Computed values

* W native oxide, modeled as a-WO₃ with 4.1 OH/nm², reaction C3H9OSi* + H* → C3H10OSi at a full inhibitor layer of (dimethylamino)trimethylsilane (bound by SiMe3(NMe2) + H* → SiC3H9* + C2H7N; 2.7 per nm²), 1.46 nm² supercell: rev-vdW-DF2//r²SCAN+rVV10 (remark: r2SCAN+rVV10 missed its lab check on layers' densities and losses; one patch of a glass that a learned potential made) energy change of reaction, with the gaseous product released from the surface 2.44 eV
* Langmuir–Hinshelwood step cyclo[C(CHC)CHCCHCHCH](a) + O(a) → cyclo[C(CHC)CCCHCHCH](a) + OH(a) over Ru(0001): RPBE//rev-vdW-DF2 (remark: not checked against measurements) energy of reaction with all species adsorbed separately 0.46 eV
* amorphous HfO2, reaction Hf-O + HCl → Hf-Cl + H-O of one molecule with one Hf-O bond, lowest found in a search over such bonds: r²SCAN on r²SCAN+rVV10 geometries (remark: the same calculation in r2SCAN+rVV10 missed its lab check on reaction energies; a learned potential made the glass; the search is unsure in glasses with a metal; the attacked bond doesn't fully break) reaction energy relative to the gas-phase molecule and the pristine glass (negative = exothermic) -0.25 eV
* bare Mo(110), reaction Mo(PhEt)2 → C16H19Mo* + H* (by C-H scission; Mo(PhEt)2 = bis(ethylbenzene)molybdenum) at a full inhibitor layer of aniline (bound by aniline → C6H6N* + ½ H2; 2.6 per nm²), 1.54 nm² cell: rev-vdW-DF2//r²SCAN+rVV10 (remark: not checked against measurements; a spectator ligand has slipped on or left its metal; a structure isn't fully relaxed; other bonds change too; the inhibitors move aside, over an unknown barrier) reaction energy with the products still adsorbed, referenced to the separated reactants 0.17 eV
* (0001)-oriented 4H-SiC whose topmost Si atoms each carry one chemisorbed H, reaction Si-H* + RuCp2 → Si-Ru(C5H5)* + CpH (RuCp2 = bis(cyclopentadienyl)ruthenium), 0.98 nm² supercell: ωB97M-V//r²SCAN+rVV10 (remark: not checked against measurements; on the hexagonally stacked one of this polytype's two terraces) reaction energy from the separated reactants to the separated products 1.70 eV
* reaction Ti(CH3CH(CH3)O)2(NH2)* → Ti(CH3CH(CH3)O)2(NH)* + H* on N/Ti-terminated TiN(100): RPBE//rev-vdW-DF2 (remark: this method puts whole depositions too far uphill) energy of reaction with all species adsorbed separately 0.44 eV
* reaction Ir(hfac)(CO)2* + O* → Ir(CF3C(O)CC(CF3)O)(CO)2* + OH* on Ir(111), hfac: hexafluoroacetylacetonate: r²SCAN+rVV10//rev-vdW-DF2 (remark: this method puts whole depositions too far uphill) energy of reaction with all species adsorbed separately 0.13 eV
* SiClI₃(a) → SiClI₂(a) + I(a) on CoSi(100)-Co/Si: r²SCAN+rVV10//rev-vdW-DF2 (remark: not checked against measurements; an adsorbate has partly split; the slab's lower magnetic state isn't used) energy of reaction with all species adsorbed separately -0.61 eV